{"formula": "Co3V2Si4", "sg": "P-3m1", "xc": "PBE", "computed band gap [eV]": 0.0}
{"formula": "Pt3Mg3Sn2", "sg": "Pmm2", "xc": "PBEsol", "computed band gap [eV]": 0.0}